{"compound": "2H-SiC", "space_group": "P63mc", "system": "+3% shear strain between [1-100] and [0001]", "method": "DFT-HSE06", "computed smallest direct gap [eV]": 5.117, "experimental value": "unstrained SiC (3C, F-43m): smallest direct gap 6.0 eV (298 K)"}
{"compound": "K₅AuBr₄", "space_group": "No. 12", "system": "in the K₅AuCl₄ lattice", "method": "GW (G₀W₀@HSE06)", "computed electronic band gap [eV]": 5.90}
{"compound": "CdHgTe₂", "space_group": "No. 160", "method": "DFT-HSE06", "enthalpy of formation [eV/atom]": -0.44}
{"compound": "CsRbH₂Te₂", "space_group": "No. 6", "system": "in the CsRbH₂Se₂ lattice", "method": "DFT-r2SCAN", "⟨dNN⟩ [angstrom]": 2.167, "average distance from the Te site to the atoms in its nearest-neighbour shell [angstrom]": 1.667}
{"compound": "TeS2", "space_group": "P41212", "method": "DFT-HSE06", "computed electronic band gap [eV]": 1.74}
{"compound": "RbKSb₂S₄", "space_group": "No. 5", "system": "+1.6% (001) biaxial strain, out-of-plane dimension fixed", "method": "DD-RSH-CAM", "computed electronic band gap [eV]": 3.15}
{"compound": "TaRu₅Si₄", "space_group": "No. 123", "method": "DFT (LDA)", "atomic volume [Å^3/atom]": 12.8}
{"compound": "NaBC", "space_group": "No. 194", "method": "PET-MAD-S 1.6 (machine-learned potential)", "atomic volume [Å^3/atom]": 9.4}
{"compound": "SiGe", "space_group": "Imm2", "method": "DFT-r2SCAN", "enthalpy of formation [eV/atom]": 0.01}
{"compound": "RbP3", "space_group": "I4/mcm", "method": "M06-SX", "computed smallest direct gap [eV]": 2.095}
{"compound": "TaNb₃Pd₈", "space_group": "No. 12", "method": "DFT-r2SCAN", "density [g/cm^3]": 11.66, "⟨dNN⟩ [angstrom]": 2.785, "length of lattice vector a [angstrom]": 9.364, "b [angstrom]": 8.411, "cell length c [angstrom]": 4.832, "conventional unit cell angle β [°]": 101.1}
{"compound": "BSe", "space_group": "No. 42", "method": "HSE06+D3", "lowest optical-branch frequency at the BZ center (negative for an imaginary mode) [cm⁻¹]": 125.3}
{"compound": "MgBi₂O₆", "space_group": "No. 12", "method": "HISS+SOC", "lowest optical-branch frequency at the BZ center (negative for an imaginary mode) [cm⁻¹]": -143.4}
{"compound": "Bi₃O₄I", "space_group": "No. 123", "method": "DFT-r2SCAN", "hole effective mass (harmonic mean over directions) [m₀]": 1.648}
{"compound": "bromellite (BeO)", "method": "PBEsol+D3(BJ)", "static k value": 6.9, "experimental value": "static permittivity 6.8 (ceramic, at 1 MHz)"}
{"compound": "Sr₄YSc₇O₁₆", "space_group": "No. 6", "system": "at 8 gigapascals", "method": "PET-OMAD-S (machine-learned potential)", "atomic volume [Å^3/atom]": 11.9}